Calculated properties

1. cuprite Cu2O, hydrogen in an interstitial position (H(i)), charge +1, Cs symmetry, local vibrational mode: the highest of 6 found about its light atoms, mainly a stretch of O-H: r2SCAN (remark: the structure may be metastable in r2SCAN) 1D anharmonic fundamental frequency along this mode 3188 cm-1, first overtone ν_02 (anharmonic) 6103 cm-1, anharmonic fundamental wavenumber with deuterium substituted for hydrogen 2373 cm-1, anharmonicity-corrected H/D isotopic wavenumber ratio 1.344, percentage change in wavenumber from harmonic to anharmonic -7.0 %